Relaxed structures from a DFT study of interstitial Ge at the 30° Shockley partial in Si (Fd-3m)

They can include metastable forms and reference structures, such as a clean host or a free molecule. Learned potentials proposed many of the starting structures, and made any amorphous part.

The defect in the perfect supercell (GeSi576, charge -2), relaxed in r2SCAN:
577
Lattice="20.0042 -18.8602 0 20.0042 18.8602 0 0 0 15.3993" pbc="T T T"
Si 20.01 -16.498 0.001
Si 22.23 -15.713 0.003
Si 15.562 -13.357 0
Si 22.228 -13.357 0.004
Si 17.784 -12.571 0.001
Si 24.45 -12.573 0.003
Si 11.116 -10.216 0
Si 17.783 -10.214 0.002
Si 24.448 -10.215 0.007
Si 13.338 -9.429 0
Si 20.006 -9.429 0.001
Si 26.665 -9.438 0.016
Si 13.337 -7.071 0.002
Si 20.002 -7.071 0.002
Si 8.895 -6.284 0
Si 15.558 -6.286 0.002
Si 22.222 -6.29 0.001
Si 8.895 -3.926 0.002
Si 15.562 -3.928 0.003
Si 22.23 -3.932 0
Si 35.586 -3.924 0.003
Si 4.451 -3.142 0.002
Si 11.117 -3.14 0.002
Si 17.785 -3.143 0.002
Si 31.133 -3.139 0.002
Si 4.449 -0.785 0.002
Si 11.118 -0.782 0.004
Si 17.786 -0.785 0.003
Si 37.798 -0.779 0
Si 0.009 0.005 0.002
Si 6.671 0.002 0.003
Si 13.341 0.004 0.005
Si 20.009 0.001 0.001
Si 6.67 2.358 0.004
Si 13.341 2.361 0.008
Si 20.009 2.358 0.003
Si 33.345 2.359 -0.001
Si 8.893 3.146 0.009
Si 15.564 3.147 0.006
Si 22.232 3.144 0
Si 35.568 3.146 -0.001
Si 8.896 5.499 0.007
Si 15.563 5.504 0.008
Si 22.232 5.502 0.001
Si 28.898 5.5 -0.001
Si 11.126 6.26 0.035
Si 17.786 6.289 0.005
Si 24.454 6.288 0
Si 31.12 6.287 -0.001
Si 11.142 8.631 0.031
Si 17.791 8.647 0.006
Si 24.456 8.645 0
Si 13.362 9.445 0.013
Si 20.013 9.432 0.003
Si 26.677 9.431 -0.001
Si 13.468 11.802 0.045
Si 20.019 11.789 0.004
Si 26.679 11.789 0
Si 15.663 12.581 0.044
Si 22.239 12.575 0.001
Si 22.234 14.932 0.001
Si 17.797 15.726 0.002
Si 28.842 -6.27 0.074
Si 18.896 -15.715 1.926
Si 18.894 -13.357 1.927
Si 25.565 -13.356 1.928
Si 14.449 -12.572 1.925
Si 21.115 -12.572 1.928
Si 14.448 -10.215 1.926
Si 21.113 -10.215 1.93
Si 27.783 -10.221 1.937
Si 10.005 -9.429 1.924
Si 16.67 -9.429 1.926
Si 23.332 -9.429 1.928
Si 10.005 -7.071 1.924
Si 16.668 -7.071 1.928
Si 23.312 -7.073 1.938
Si 30.031 -7.087 1.939
Si 12.225 -6.285 1.925
Si 18.889 -6.287 1.927
Si 25.524 -6.297 1.936
Si 32.258 -6.291 1.916
Si 5.563 -3.927 1.926
Si 12.228 -3.927 1.927
Si 18.895 -3.93 1.927
Si 25.561 -3.942 1.921
Si 32.243 -3.937 1.924
Si 27.792 -3.167 1.911
Si 7.785 -3.141 1.927
Si 14.45 -3.141 1.927
Si 21.118 -3.145 1.924
Si 34.463 -3.144 1.924
Si 1.12 -0.782 1.926
Si 7.784 -0.784 1.928
Si 14.451 -0.784 1.93
Si 21.119 -0.787 1.925
Si 27.79 -0.804 1.915
Si 34.459 -0.787 1.923
Si 3.341 0.004 1.927
Si 10.007 0.002 1.931
Si 16.674 0.002 1.928
Si 23.343 -0.001 1.922
Si 30.009 -0.003 1.921
Si 36.68 0.002 1.924
Si 3.339 2.361 1.927
Si 10.008 2.358 1.933
Si 16.674 2.36 1.93
Si 23.342 2.356 1.924
Si 30.009 2.356 1.922
Si 36.678 2.359 1.925
Si 5.56 3.147 1.929
Si 12.236 3.131 1.943
Si 18.897 3.146 1.928
Si 25.565 3.143 1.922
Si 32.231 3.143 1.923
Si 12.238 5.48 1.949
Si 18.898 5.503 1.93
Si 25.565 5.501 1.923
Si 32.231 5.5 1.924
Si 7.786 6.285 1.929
Si 14.455 6.283 1.938
Si 21.121 6.289 1.927
Si 27.787 6.287 1.923
Si 14.464 8.64 1.932
Si 21.124 8.646 1.928
Si 27.788 8.645 1.924
Si 10.002 9.416 1.941
Si 16.687 9.43 1.936
Si 23.346 9.432 1.925
Si 23.349 11.789 1.926
Si 18.94 12.575 1.947
Si 25.57 12.576 1.925
Si 18.907 14.933 1.928
Si 21.127 15.721 1.927
Si 16.735 11.787 1.961
Si 11.115 -10.216 3.849
Si 13.336 -9.429 3.85
Si 13.332 -7.072 3.85
Si 26.669 -7.07 3.845
Si 15.551 -6.285 3.849
Si 22.229 -3.931 3.849
Si 28.9 -3.944 3.846
Si 35.573 -3.93 3.85
Si 31.122 -3.15 3.843
Si 24.454 -3.145 3.843
Si 24.452 -0.787 3.847
Si 31.122 -0.792 3.845
Si 37.792 -0.785 3.85
Si 20.007 0.002 3.849
Si 26.678 -0.007 3.841
Si 33.344 -0.003 3.847
Si 26.677 2.352 3.844
Si 33.343 2.356 3.848
Si 22.231 3.146 3.848
Si 28.898 3.143 3.846
Si 35.565 3.144 3.85
Si 22.232 5.503 3.85
Si 28.897 5.501 3.848
Si 24.454 6.289 3.847
Si 31.119 6.287 3.849
Si 24.457 8.646 3.849
Si 26.678 9.432 3.849
Si 26.681 11.789 3.849
Si 20.008 -16.5 3.851
Si 22.231 -15.713 3.852
Si 15.559 -13.359 3.851
Si 22.231 -13.355 3.852
Si 17.781 -12.572 3.851
Si 24.453 -12.569 3.853
Si 17.779 -10.215 3.852
Si 24.45 -10.211 3.852
Si 19.999 -9.429 3.853
Si 26.674 -9.425 3.853
Si 19.988 -7.072 3.858
Si 8.896 -6.285 3.85
Si 22.207 -6.288 3.856
Si 28.897 -6.299 3.87
Si 8.896 -3.927 3.852
Si 15.559 -3.928 3.853
Si 4.455 -3.139 3.852
Si 11.117 -3.142 3.853
Si 17.782 -3.142 3.85
Si 4.453 -0.782 3.852
Si 11.119 -0.785 3.856
Si 17.784 -0.785 3.852
Si 0.006 0.003 3.851
Si 6.675 0.005 3.853
Si 13.344 -0.005 3.86
Si 13.345 2.349 3.865
Si 6.674 2.363 3.854
Si 20.008 2.359 3.852
Si 8.897 3.147 3.857
Si 15.566 3.142 3.859
Si 8.897 5.504 3.857
Si 15.566 5.499 3.86
Si 11.123 6.284 3.863
Si 17.79 6.286 3.858
Si 11.119 8.642 3.859
Si 17.796 8.643 3.858
Si 13.344 9.432 3.852
Si 20.018 9.431 3.856
Si 13.349 11.791 3.852
Si 20.04 11.788 3.866
Si 15.576 12.572 3.857
Si 22.254 12.576 3.859
Si 22.238 14.934 3.852
Si 17.791 15.717 3.851
Si 18.895 -15.715 5.775
Si 18.895 -13.358 5.776
Si 25.566 -13.353 5.779
Si 14.447 -12.573 5.775
Si 21.117 -12.571 5.777
Si 14.445 -10.216 5.775
Si 21.115 -10.213 5.776
Si 27.787 -10.21 5.778
Si 10.005 -9.429 5.774
Si 16.665 -9.43 5.775
Si 23.336 -9.429 5.776
Si 10.005 -7.071 5.776
Si 16.654 -7.072 5.775
Si 23.331 -7.071 5.773
Si 30.007 -7.07 5.786
Si 12.226 -6.286 5.776
Si 18.869 -6.286 5.772
Si 25.559 -6.289 5.763
Si 32.234 -6.29 5.773
Si 5.565 -3.926 5.777
Si 12.228 -3.928 5.778
Si 18.891 -3.928 5.775
Si 25.563 -3.931 5.768
Si 32.234 -3.932 5.771
Si 7.787 -3.139 5.777
Si 14.451 -3.144 5.78
Si 21.115 -3.141 5.771
Si 27.787 -3.145 5.765
Si 34.458 -3.145 5.773
Si 1.118 -0.783 5.776
Si 7.786 -0.782 5.778
Si 14.453 -0.788 5.784
Si 21.117 -0.784 5.774
Si 27.786 -0.787 5.769
Si 34.456 -0.787 5.773
Si 3.34 0.004 5.777
Si 10.008 0.004 5.78
Si 16.675 0 5.78
Si 23.339 0.005 5.769
Si 30.009 -0.001 5.769
Si 36.678 0 5.774
Si 3.339 2.362 5.777
Si 10.008 2.362 5.783
Si 16.676 2.357 5.782
Si 23.341 2.361 5.772
Si 30.008 2.356 5.771
Si 36.677 2.358 5.774
Si 5.562 3.149 5.779
Si 12.232 3.145 5.785
Si 18.899 3.143 5.779
Si 25.564 3.146 5.767
Si 32.231 3.143 5.772
Si 12.231 5.503 5.789
Si 18.9 5.501 5.781
Si 25.564 5.503 5.771
Si 32.23 5.501 5.773
Si 7.785 6.292 5.781
Si 14.454 6.289 5.783
Si 21.123 6.287 5.777
Si 27.787 6.289 5.772
Si 14.454 8.648 5.778
Si 21.128 8.644 5.778
Si 27.788 8.646 5.774
Si 10.008 9.433 5.781
Si 16.679 9.431 5.779
Si 23.349 9.431 5.776
Si 16.687 11.789 5.78
Si 23.361 11.789 5.779
Si 18.91 12.575 5.778
Si 25.578 12.576 5.778
Si 18.903 14.932 5.775
Si 21.125 15.719 5.776
Si 20.009 -16.499 7.7
Si 22.231 -15.713 7.702
Si 15.56 -13.358 7.699
Si 22.23 -13.355 7.702
Si 17.781 -12.573 7.7
Si 24.454 -12.568 7.704
Si 11.115 -10.215 7.7
Si 17.778 -10.215 7.7
Si 24.451 -10.21 7.701
Si 13.336 -9.429 7.701
Si 19.999 -9.429 7.699
Si 26.674 -9.425 7.702
Si 13.333 -7.072 7.703
Si 19.979 -7.072 7.689
Si 26.665 -7.067 7.69
Si 8.898 -6.284 7.702
Si 15.553 -6.287 7.703
Si 22.192 -6.286 7.68
Si 28.896 -6.284 7.697
Si 8.896 -3.927 7.702
Si 15.561 -3.93 7.704
Si 22.224 -3.928 7.695
Si 28.897 -3.928 7.691
Si 35.572 -3.929 7.699
Si 4.453 -3.139 7.701
Si 11.118 -3.141 7.703
Si 17.783 -3.143 7.702
Si 24.448 -3.136 7.688
Si 31.121 -3.143 7.694
Si 4.452 -0.782 7.702
Si 11.119 -0.783 7.705
Si 17.786 -0.785 7.704
Si 24.449 -0.78 7.691
Si 31.12 -0.785 7.694
Si 37.792 -0.784 7.699
Si 0.006 0.003 7.7
Si 6.674 0.006 7.703
Si 13.341 0.004 7.708
Si 20.009 0.001 7.701
Si 26.671 0.011 7.687
Si 33.344 0 7.697
Si 6.674 2.364 7.704
Si 13.34 2.363 7.712
Si 20.01 2.358 7.703
Si 26.673 2.365 7.692
Si 33.343 2.357 7.697
Si 15.565 3.146 7.706
Si 22.232 3.145 7.7
Si 28.896 3.148 7.694
Si 35.565 3.144 7.699
Si 8.897 3.15 7.707
Si 8.894 5.509 7.71
Si 15.565 5.503 7.707
Si 22.233 5.502 7.702
Si 28.897 5.504 7.697
Si 11.119 6.293 7.714
Si 17.788 6.288 7.705
Si 24.456 6.287 7.698
Si 31.119 6.288 7.698
Si 17.792 8.646 7.703
Si 24.458 8.644 7.7
Si 11.118 8.651 7.709
Si 13.344 9.434 7.703
Si 20.015 9.432 7.7
Si 26.679 9.431 7.7
Si 13.35 11.791 7.69
Si 20.026 11.789 7.697
Si 26.683 11.789 7.702
Si 15.575 12.573 7.703
Si 22.245 12.576 7.699
Si 22.237 14.934 7.7
Si 17.79 15.719 7.699
Si 18.895 -15.715 9.625
Si 18.894 -13.358 9.624
Si 25.565 -13.353 9.631
Si 14.449 -12.572 9.624
Si 21.115 -12.572 9.626
Si 14.449 -10.214 9.625
Si 21.111 -10.215 9.624
Si 27.779 -10.208 9.631
Si 10.005 -9.429 9.625
Si 16.67 -9.43 9.626
Si 23.331 -9.429 9.623
Si 30.002 -9.422 9.629
Si 10.006 -7.071 9.628
Si 16.666 -7.072 9.626
Si 23.286 -7.073 9.598
Si 30.026 -7.068 9.603
Si 12.226 -6.285 9.628
Si 18.887 -6.287 9.625
Si 25.483 -6.278 9.568
Si 32.244 -6.278 9.606
Si 5.564 -3.927 9.626
Si 12.229 -3.927 9.628
Si 18.895 -3.929 9.626
Si 25.552 -3.923 9.609
Si 32.239 -3.923 9.617
Si 7.785 -3.14 9.627
Si 14.451 -3.142 9.628
Si 21.117 -3.143 9.623
Si 27.776 -3.125 9.604
Si 34.461 -3.141 9.623
Si 1.119 -0.782 9.624
Si 7.785 -0.782 9.628
Si 14.453 -0.785 9.63
Si 21.119 -0.786 9.625
Si 27.779 -0.774 9.609
Si 34.458 -0.783 9.622
Si 3.34 0.005 9.626
Si 10.008 0.005 9.629
Si 16.675 0.002 9.629
Si 23.342 0.001 9.621
Si 30.006 0.008 9.615
Si 36.68 0.003 9.623
Si 3.339 2.362 9.627
Si 10.007 2.363 9.632
Si 16.675 2.36 9.631
Si 23.343 2.358 9.624
Si 30.008 2.363 9.618
Si 36.678 2.359 9.624
Si 5.561 3.15 9.629
Si 18.898 3.145 9.628
Si 25.565 3.146 9.621
Si 32.231 3.146 9.622
Si 12.228 3.154 9.637
Si 12.224 5.515 9.646
Si 18.899 5.503 9.63
Si 25.565 5.502 9.624
Si 32.231 5.502 9.623
Si 7.784 6.295 9.636
Si 14.453 6.29 9.632
Si 21.122 6.288 9.626
Si 27.787 6.288 9.623
Si 14.46 8.646 9.626
Si 21.124 8.646 9.626
Si 27.788 8.645 9.625
Si 16.683 9.433 9.627
Si 23.346 9.431 9.624
Si 16.704 11.791 9.618
Si 23.351 11.789 9.625
Si 18.92 12.576 9.619
Si 25.571 12.576 9.625
Si 18.904 14.934 9.624
Si 21.125 15.721 9.624
Si 28.81 -6.216 11.404
Si 20.008 -16.5 11.55
Si 15.562 -13.356 11.549
Si 24.449 -10.213 11.547
Si 26.666 -9.405 11.543
Si 26.603 -7.043 11.467
Si 22.218 -6.287 11.546
Si 22.229 -3.93 11.547
Si 28.897 -3.883 11.527
Si 35.575 -3.926 11.546
Si 24.451 -3.144 11.542
Si 31.126 -3.121 11.531
Si 24.453 -0.786 11.545
Si 31.123 -0.771 11.538
Si 37.794 -0.782 11.548
Si 0.006 0.003 11.549
Si 26.675 0.002 11.542
Si 33.349 0.006 11.548
Si 26.675 2.358 11.546
Si 33.346 2.362 11.546
Si 22.232 3.144 11.55
Si 28.898 3.144 11.546
Si 35.568 3.148 11.549
Si 28.898 5.501 11.548
Si 24.455 6.288 11.549
Si 31.12 6.287 11.549
Si 11.13 8.673 11.543
Si 26.677 9.431 11.55
Si 13.4 11.777 11.483
Si 20.023 11.79 11.549
Si 15.603 12.577 11.539
Si 22.241 12.575 11.549
Si 17.792 15.72 11.549
Si 22.229 -15.715 11.552
Si 22.23 -13.357 11.551
Si 17.785 -12.57 11.55
Si 24.449 -12.571 11.555
Si 11.116 -10.215 11.55
Si 17.784 -10.213 11.551
Si 13.338 -9.429 11.55
Si 20.006 -9.429 11.552
Si 13.338 -7.071 11.552
Si 19.998 -7.071 11.55
Si 8.895 -6.284 11.551
Si 15.559 -6.286 11.552
Si 8.896 -3.926 11.552
Si 15.562 -3.928 11.553
Si 4.452 -3.14 11.55
Si 11.117 -3.14 11.553
Si 17.785 -3.143 11.552
Si 4.451 -0.782 11.551
Si 11.118 -0.782 11.554
Si 17.786 -0.785 11.553
Si 6.673 0.006 11.552
Si 13.341 0.003 11.554
Si 20.009 0.001 11.551
Si 6.673 2.364 11.555
Si 13.341 2.361 11.558
Si 20.009 2.359 11.552
Si 15.564 3.148 11.556
Si 8.896 3.153 11.556
Si 8.887 5.51 11.567
Si 15.563 5.506 11.559
Si 22.232 5.502 11.551
Si 11.11 6.307 11.575
Si 17.787 6.29 11.554
Si 17.791 8.647 11.554
Si 24.455 8.645 11.55
Si 13.358 9.43 11.555
Si 20.014 9.432 11.551
Si 26.678 11.789 11.551
Si 22.235 14.933 11.55
Si 28.699 -7.452 13.327
Si 25.556 -6.289 13.446
Si 18.901 -15.708 13.475
Si 18.899 -13.353 13.476
Si 25.549 -13.376 13.479
Si 14.45 -12.572 13.475
Si 21.121 -12.567 13.477
Si 14.45 -10.215 13.475
Si 21.122 -10.21 13.476
Si 27.752 -10.219 13.478
Si 10.005 -9.429 13.474
Si 16.672 -9.429 13.476
Si 23.343 -9.426 13.475
Si 10.006 -7.071 13.475
Si 16.669 -7.072 13.477
Si 23.333 -7.067 13.472
Si 12.227 -6.285 13.476
Si 18.89 -6.287 13.476
Ge 32.424 -6.208 13.453
Si 5.562 -3.927 13.476
Si 12.229 -3.927 13.477
Si 18.896 -3.929 13.476
Si 25.558 -3.936 13.466
Si 32.252 -3.844 13.461
Si 7.784 -3.139 13.476
Si 14.451 -3.142 13.477
Si 21.12 -3.145 13.474
Si 27.779 -3.144 13.46
Si 34.483 -3.117 13.474
Si 1.114 -0.788 13.475
Si 7.784 -0.781 13.477
Si 14.452 -0.784 13.479
Si 21.12 -0.787 13.475
Si 27.787 -0.786 13.466
Si 34.474 -0.768 13.473
Si 3.334 -0.003 13.475
Si 10.007 0.007 13.479
Si 16.675 0.002 13.478
Si 23.343 -0.001 13.472
Si 30.011 0 13.469
Si 36.692 0.015 13.474
Si 3.33 2.35 13.477
Si 10.006 2.365 13.482
Si 16.675 2.36 13.48
Si 23.343 2.357 13.474
Si 30.01 2.357 13.471
Si 36.685 2.369 13.473
Si 5.549 3.134 13.479
Si 12.23 3.15 13.481
Si 18.898 3.146 13.478
Si 25.565 3.143 13.473
Si 32.233 3.144 13.472
Si 12.227 5.506 13.494
Si 18.898 5.504 13.479
Si 25.565 5.5 13.474
Si 32.232 5.501 13.473
Si 7.756 6.267 13.489
Si 14.45 6.293 13.484
Si 21.121 6.288 13.476
Si 27.787 6.287 13.473
Si 14.46 8.65 13.489
Si 21.123 8.646 13.477
Si 27.788 8.645 13.474
Si 9.999 9.336 13.495
Si 16.682 9.434 13.48
Si 23.345 9.432 13.475
Si 16.696 11.79 13.479
Si 23.349 11.789 13.475
Si 18.913 12.574 13.473
Si 25.569 12.576 13.475
Si 18.901 14.931 13.474
Si 21.121 15.716 13.475
Si 30.789 -7.452 14.558
Si 26.633 -7.08 15.395
Si 28.913 -3.923 15.368
Si 24.455 -3.149 15.395
Si 24.454 -0.791 15.396
Si 31.124 -0.782 15.396
Si 26.678 -0.005 15.394
Si 33.349 0.002 15.397
Si 26.677 2.354 15.396
Si 28.898 3.142 15.397
